DFT results

amorphous HfO2 with 6.7 F/nm², reaction HfI* + F* + HI(g) → HfI2* + HF(g) at a top Hf atom (originally bonded to 5 F and 1 O), 1.19 nm² slab cell
functional: rev-vdW-DF2//r²SCAN+rVV10
remark: not checked against measurements; a state may be metastable; one patch of a glass that a learned potential made; the surface is metastable, as it has a lower form
ligand uptake energy (negative = exothermic): 0.46 eV